DFT results

When a neutral Sr-on-La antisite in SrLa2Ni9 [R-3m] (36-atom cell) is calculated with r2SCAN meta-GGA (remark: doubtful), the net spin magnetization integrated over the cell is 6.03 Bohr magnetons.

We ran DFT (PBEsol) on a (110) film of Hf2NbGa (about 7 Å thick, with Zn for the outermost Ga) and found that its mean nearest-neighbor separation is 2.835 Å, its thickness between the outermost atoms is 4.895 Å and its distance from a substituted site to the nearest host atom in the film is 2.908 Å.

We ran MVS on a boron atom occupying a carbon lattice site (B_{C}) in CN [Pnnm, no. 58] (1 in 16) and found that its calculated largest energy gap near the Fermi level is 3.636 eV and its calculated energy gap between occupied and unoccupied states is 0.000 eV.

When Ti4Au4AlTl3 [P-43m, no. 215] is calculated with HISS, the bulk modulus K is 126 GPa.

When Sb3Te2 [C2/m] is calculated with SG4, the DOS near E_F (about ±0.4 eV) is 0.479 states/eV per atom.

We ran DFT (PBEsol) on Zr2TiPt4Si4 [Immm] and found that its bulk modulus K is 198 GPa.

When Ti2TaIr [P4/mmm, no. 123] is calculated with PET-OMAD-S (machine-learned potential), the lowest zone-center optical phonon frequency (negative if imaginary) is 116.6 cm^-1.

When a germanium atom occupying an antimony lattice site (Ge_{Sb}) in Y4SbAsSe2 [P2/m, no. 10] (1 in 4) is calculated with DFT (PBEsol), the substitutional energy is -0.02 eV.

When a germanium atom occupying a copper lattice site (Ge_{Cu}) in stannite-type Cu2HgSnS4 (1 in 8) is calculated with r2SCAN meta-GGA, the lattice parameter a is 5.661 Å, the unit-cell parameter c is 11.05 Å, the mean dopant-site bond length (CN = 4) is 2.600 Å and the volume change per atom is 3.733 %.

When EuZn11 [I41/amd] is calculated with PET-OMat-S (machine-learned potential), the Voigt–Reuss–Hill shear modulus is 39.56 GPa, the Hill-averaged Young's modulus is 99.89 GPa, the elastic tensor component C11 is 122.7 GPa, the elastic tensor component C12 is 47.85 GPa, the elastic tensor component C13 is 39.29 GPa and the elastic tensor component C33 is 132.7 GPa.

When the (100) surface of AmOCl [P4/nmm] (7.9 Å film) is calculated with HSEsol (remark: doubtful: it includes the strain energy of another functional's geometry), the E_surf is 0.75 J/m^2.

We ran DFT (PBEsol) on SnSbO2Cl [Cmcm, no. 63] and found that its ε(0) is 44.4.

When the neutral tantalum vacancy (V_{Ta}) (site 2 of 2) in Ta2WMoN4 [P2/m, no. 10] (32-atom cell) is calculated with r2SCAN meta-GGA, the DOS near E_F (about ±0.4 eV) is 0.343 states/eV per atom.

When the (110) surface of Ni2AuCu [P4mm] (5.7 Å film) is calculated with r2SCAN meta-GGA, the net magnetization is 0.35 μ_B/atom.

We ran DFT (PBEsol) on a molybdenum atom occupying a tungsten lattice site (Mo_{W}) (site 4 of 4) in NbW4AlN6 [P3m1, no. 156] (25% Mo) and found that its DOS near E_F (about ±0.4 eV) is 0.594 states/eV per atom.

We ran HSE12s on a thin (10-11)-oriented layer of CoNi2Al2 (about 9 Å thick (on the ordered crystal's own axes), with Cu for the outermost Al) and found that its net magnetization is 0.67 μ_B/atom.

We ran r2SCAN meta-GGA on Sc6O5 [C2/m] and found that its formation energy from the elements is -2.87 eV atom⁻¹.

When a neutral copper-on-lanthanum antisite defect (Cu_{La}) in LaCu2InO4 [P-3m1, no. 164] (32-atom cell) is calculated with HSEsol, the calculated largest energy gap near the Fermi level is 1.194 eV, the calculated energy gap between occupied and unoccupied states is 1.194 eV, the net spin magnetization integrated over the cell is 2 Bohr magnetons and the highest spin moment of any atom is 0.873 Bohr magnetons.

When Hf4Ni3Cu [Pm, no. 6] is calculated with DFT (PBEsol), the V/N is 15.9 Å3/atom.

When a neutral In vacancy (site 3 of 4) in In4GaBAs6 [P1] (36-atom cell, from the pure elements) is calculated with SG4 (remark: doubtful: it includes the strain energy of another functional's geometry), the defect formation enthalpy ΔH_f is 2.54 eV.

We ran PET-MAD-S 1.6 (machine-learned potential) on Ca2Al3Se6 [C2/m] and found that its Debye temperature from elastic constants is 336.3 K.

When an arsenic atom occupying an oxygen lattice site (As_{O}) (site 2 of 2) in LiC2HO2 [P-1, no. 2] (1 in 16) is calculated with r2SCAN meta-GGA, the substitutional energy is 5.57 eV.

We ran r2SCAN meta-GGA on MgAlInSnO6 [R3, no. 146] and found that its formation energy from the elements is -2.45 eV atom⁻¹.

We ran PBEsol+D3(BJ) on a neutral P vacancy (site 2 of 8) in In3GaAl4P8 [Pm] (32-atom cell) (remark: doubtful) and found that its net spin magnetization integrated over the cell is 0.087 Bohr magnetons and its highest spin moment of any atom is 0.007 Bohr magnetons.